Computed values

We ran r²SCAN on HSE06 geometries on a zinc substitutional neighboring a carbon substitutional in Si-I (charge 0, spin 1, about C3v symmetry, nucleus: Si with 4 Si at 2.36 to 2.37 Å, 3.85 Å from the atom with the most spin, mean of 3 alike) and found that its site spin magnetisation (Voronoi-cell integration) is 0.022 electrons.